First-principles data

Calculations on a C atom (in C2H6N; bonded to 3 H and N; one of 2 alike) of the adsorbed product of the step Si-H* + HfCp(NMe2)3 → Si-NMe2* + HfH(C5H5)(NMe2)2 on Si(100)-(2×1) with two H atoms per dimer, one at each end (at a coverage of 0.85/nm²) with r2SCAN+rVV10 (remark: the product may have lower forms) yield a shortest C-H bond distance of 1.09 Å, a maximum bond distance r_max(C–H) of 1.10 Å, a C–N bond length of 1.45 Å and a height above the topmost non-hydrogen atom of the adsorbate-free surface of 2.0 Å. With DD-r2SCAN, we obtain for an O_i center in beta-trisilicon tetranitride (energetically preferred configuration in each charge state) (remark: not checked against measurements) a (0/+) donor level above the valence band of 0.51 eV, a pressure coefficient of the energy separation from the VBM up to the (+1/0) level of -49 meV/GPa and a shift per unit pressure of the (+1/0) trap depth measured from the conduction band edge, EC − ET of 63 meV/GPa. With r2SCAN+rVV10, we obtain for HCHO on am-SiO2 with a surface OH concentration of 4.1×10¹⁴ cm⁻² (coverage 0.69 per nm², reacted: its O on 1 Si, its C on 1 O, inserted into a surface bond, and in the surface 1 Si-O bond opened) (remark: this method missed its lab check; one small patch, and a learned potential made the glass; the surface is metastable, as it has a lower form; other products may be lower) an adsorption energy with surface reaction, referenced to the gas-phase molecule (exothermic negative) of -1.64 eV. Calculations on w-GaN:Sc with Sc at 41.7% of cation sites ((0001) film, +1% biaxial strain, Ga28Sc20N48 SQS cell, homogeneous polarization switching via the h-BN-like structure) with r2SCAN+rVV10 (remark: not checked against measurements) yield a ferroelectric switching barrier of 203.7 meV per formula unit and an energy difference between the reversed and initial states at fixed dopant positions of -1.5 meV per formula unit. With r2SCAN+rVV10//rev-vdW-DF2, we obtain for CpH adsorbed on Al-terminated Al3Ta(110) (remark: the same calculation in rev-vdW-DF2 missed its lab check on binding energies) a ΔG_ads (harmonic approximation, 200 °C, 10 Pa) of 0.42 eV, a ΔG_ads (harmonic approximation, 300 °C, 10 Pa) of 0.68 eV and a ΔG_ads (harmonic approximation, 400 °C, 10 Pa) of 0.95 eV. Calculations on the acid dissociation [Sb(OH)5(H2O)] ⇌ [Sb(OH)6]⁻ + H⁺ in water with ωB97M-V/C-PCM//B3LYP-D4 with no outer waters and a literature proton hydration energy (remark: the same calculation in ωB97M-V/SMD missed its lab check) yield a pKa (25 °C) of -0.6. Calculations on monoclinic (P21/c) Hf0.5Zr0.5O2 with Ga on 3.12% of the cation sites and Ta on 3.12% of the cation sites (stress-free, one quasi-random Hf15Zr15GaTaO64 cell) with r2SCAN (remark: not checked against measurements) yield a total energy relative to the ferroelectric orthorhombic phase (Pca21) of -54.9 meV per formula unit. With one-shot HSE06 on r2SCAN+rVV10 orbitals and geometries, we obtain for a free-standing HfO2 slab (parent phase: polar orthorhombic Pca21, orientation: (101), cation layers: 8) (polar axis: c, cell area: 36 Å², adsorbed H2O: 4 per face, H⁺ moved from positive to negative face: 1) (remark: not checked against measurements; some molecules are loosely bound and turn easily; sensitive to the arrangement of H) an ionization energy shift with respect to the bare film (referenced to the bulk band edge, average of both faces) of -1.06 eV. Calculations on Me-amd adsorbed on Ni/Si-terminated NiSi(010) (axes b < a < c) (Me-amd: N,N'-dimethylacetamidinate) with rev-vdW-DF2 (remark: this method missed its lab check) yield a formation energy relative to CH4(g), NH3(g) and H2(g) of 2.19 eV. Calculations on a single boron atom substituted into the iridium lattice 3.8 Å beneath the (100) face (boron relaxes away from the ideal site) with RPBE on rescaled rev-vdW-DF2 geometries (remark: the same calculation in rev-vdW-DF2 missed its lab check on pure metals; the real surface reconstructs, unlike this one) yield a substitution energy E_sub with BH3 gas minus 3/2 H2 as the B reservoir and solid Ir as the Ir reservoir of 0.65 eV. Calculations on gaseous Au(N2) (name: (dinitrogen)gold) with r2SCAN-D4//ωB97X-D3(BJ) (remark: not checked against measurements) yield a VIE of 9.43 eV, an adiabatic ionization potential with rearrangement of the cation of 8.22 eV, an electron affinity (vertical) of 2.30 eV, an EA (adiabatic) of 2.28 eV and a vertical detachment energy of the anion of 2.31 eV. Calculations on the decomposition of surface-bound MoOI2 to surface-bound MoOI and I on Mo(110) with 10.7 coadsorbed O atoms per nm² (slab cell with a surface area of 1.12 nm²) with harmonic transition-state theory on r2SCAN+rVV10//rev-vdW-DF2 (remark: the same calculation in rev-vdW-DF2 missed its lab check on clean surfaces' barriers; the layer rearranges into a higher form than its reference, and a lower one may exist; an adsorbed state may be short-lived; the layer has a lower arrangement that the search missed; the barrier may be too high, as the path starts above the reactants' lowest state; no saddle, and the path may rise further) yield a log10 kf(200 °C) in s⁻¹ of -9.4, a log10 kf(300 °C) in s⁻¹ of -5.6 and a log10 kf(400 °C) in s⁻¹ of -3.0. Calculations on the reaction Zn* + 2 F* + TMEDA(g) → Zn vacancy + ZnF2(TMEDA)(g) (TMEDA = tetramethylethylenediamine) at a top Zn atom (originally bonded to 4 F and 1 O) on F-terminated wurtzite ZnO(10-10) with 11.9 F/nm² (1.34 nm² slab cell) with ωB97M-V//r2SCAN+rVV10 (remark: not checked against measurements; the surface is metastable, as it has a lower form) yield an overall ΔE per removed atom of 0.80 eV. Calculations on the gas-phase dissociative electron attachment e⁻ + Ru(allyl)I(CO)2 → RuI(CO)2⁻ + allyl with B2GP-PLYP-D3(BJ)//ωB97X-D3(BJ) (remark: not checked against measurements) yield a 0 K thermochemical limit for the reaction of -0.46 eV. Calculations on the reaction Rh(acac)* + H* → Rh* + Hacac* on Si-terminated MnP-type RhSi(011) (axes b < a < c) (Hacac: acetylacetone (enol), acac: acetylacetonate) with optB88-vdW//rev-vdW-DF2 (remark: this method puts whole depositions too far uphill) yield a ΔrE for separately adsorbed species of 1.30 eV. Calculations on the aqueous complexation reaction [Ru(H2O)6]³⁺ + C4H2O4²⁻ = [Ru(C4H3O4)(OH)(H2O)4]⁺ + H2O (ligand, in any protonation state: maleate) with ωB97M-V/SMD//B3LYP-D4 with 12 explicit outer waters (remark: this method missed its lab check; the method's mean absolute error on like measurements is 1.8 log units) yield a log10 of the complex formation constant at 25 °C of 6.8 and a standard reaction Gibbs energy at 25 °C of -38.7 kJ/mol. Calculations on the reaction Cu(acac)2* → Cu(acac)* + acac* on Al-terminated θ-CuAl2(001) precovered with 1.6 CH3CH(CH2)CH3 per nm² (1.83 nm² cell, acac: acetylacetonate) with rev-vdW-DF2 (remark: this method missed its lab check on clean surfaces' barriers; a bond is so stretched that an adsorbate may be little more than its pieces; the layer rearranges into a lower form than its reference; a pose with a barely broken bond is lower; an adsorbed state may be short-lived; it may split as it lands; the surface itself rearranges; counts from the reactant's rearranged layer; no saddle, as the path falls straight to the products; the top lies below the separated reactants or products) yield a maximum energy along the proposed reaction path, relative to the adsorbed reactant of -0.01 eV. Calculations on a Hf_Ga center in zinc-blende gallium monophosphide (F-43m, no. 216) with HSE06 (remark: this method missed its lab check on levels) yield a 0–0 transition energy for hole capture starting from charge state 0 of 1.56 eV, a reorganisation energy λ for hole capture by a centre of charge 0 of 0.13 eV, a mean phonon energy Eph for capture of a hole by the 0 charge state of 28 meV, a Huang–Rhys factor (lower bound) for hole capture in the 0 charge state of 4.6, a classical barrier height Eb for nonradiative h⁺ capture at q = 0 of 3.99 eV and a PL band maximum ħω_max for radiative capture of a VBM hole in charge state 0 of 1.43 eV. Calculations on Ru on As's site in α-As2Te3 (C2/m) (on the 4i site with 6 Te neighbours at a mean 2.87 Å) with r2SCAN+rVV10 (remark: the spin is unsure) yield an unpaired-spin count for q = 0 of 1, an unpaired-spin count for q = -1 of 0.0 and a Ru site-projected magnetic moment inside the PAW augmentation sphere, defect charge 0 of 0.53 μB. Calculations on an O atom (bonded to 2 In and 2 Ga; 2.56 Å from the defect) at an O vacancy (charge +2; the missing O was bonded to 1 In, 2 Ga and 1 Zn; nearest metals Ga at 2.2 Å, Ga at 2.2 Å, In at 2.3 Å, Zn at 2.7 Å and In at 3.3 Å) in a-InGaZnO4 with r2SCAN (remark: not checked against measurements; a learned potential made the glass; without the cell's charged background, about 0.2 eV higher per unit of positive charge; with the core hole its sign may differ) yield an O 1s BE shift (initial state only) vs. mean O BE of the defect-free film of 0.29 eV and an initial-state contribution to the O 1s binding energy shift, referenced to the same atom with no defect present of 0.10 eV. With r2SCAN, we obtain for O_i–F_i in 4H-carborundum (4H phase, q = +1, C lattice site with 4 C–Si distances of 1.88–1.90 Å) a Bader charge on a single C atom at 1.0 Å from the defect centre of -0.26 e, a Bader charge on a single Si atom at 1.6 Å from the defect centre of 2.82 e, a mean QTAIM charge q(Si) of 2 atoms 2.4 Å from the centre of the defect of 2.75 e, a mean QTAIM charge q(C) of 2 atoms 2.5 Å from the centre of the defect of -2.69 e, a Bader charge on a single Si atom at 2.7 Å from the defect centre of 2.83 e and a mean QTAIM charge q(C) of 3 atoms 3.0 Å from the centre of the defect of -2.70 e. With HSE06 on r2SCAN geometries, we obtain for Al2O3 (aluminum(III) oxide) (R-3c, no. 167) (corundum structure, under hydrostatic tension) (remark: past the first instability in r2SCAN; on a coarse k-mesh that may miss the band edges) a band gap at the r2SCAN maximum stress of 4.10 eV. With optB88-vdW//rev-vdW-DF2, we obtain for decomposition of surface-bound CCCCC to CCC* and C2* on Ru/Si-terminated CsCl-type RuSi (110) (remark: not checked against measurements) a ΔrE for separately adsorbed species of 0.31 eV. Calculations on an O atom (neighbours Zn at 1.87 Å (which has 3 O), Ga at 1.88 Å (5 O), Zn at 2.09 Å (4 O), In at 2.36 Å (6 O); 2.41 Å from the defect) at an O vacancy (charge +2; the missing O was bonded to 1 Ga and 3 Zn; nearest metals Zn at 2.2 Å, Zn at 2.4 Å, Ga at 2.7 Å, Zn at 2.9 Å and In at 3.5 Å) in amorphous In-Ga-Zn oxide (In:Ga:Zn = 1:2:1) (1 eV broadening, energy scale calibrated to ZnO's measured peak) with r2SCAN with half a core hole (remark: not checked against measurements; a learned potential made the glass) yield an O K-edge absorption intensity at the top of peak 1 of 3 (as a cross section) of 1.20 Mb, an O K-edge XAS intensity at the top of peak 2 of 3 (as a cross section) of 0.89 Mb and an oxygen K-edge X-ray absorption cross section at peak 3 of 3 of 0.64 Mb.